1. IrAgCu2Al4 (Cmm2), on the lattice of IrCoCu2Al4: HSE06 calculated band gap 0.00 eV
2. Rb3ClBr2 (P-3m1), at 0.5 GPa: PBEsol calculated band gap 4.40 eV
3. Sc2In2AlN5 (R-3m): HSE06 calculated band gap 2.59 eV
4. Cs3CdH5 (I4/mcm): HISS calculated band gap 3.99 eV
5. CdGaAsS (R3m), +2% biaxial strain in the (0001) plane, other dimensions held: PBEsol calculated band gap 0.33 eV
6. Ga5P4Sb (R3m), at 1.5 GPa: HISS+SOC calculated band gap 0.66 eV
7. VGa3 (I4/mmm): HSE06 calculated band gap 0.00 eV
8. GeO (P2_13): HSE06 calculated band gap 3.57 eV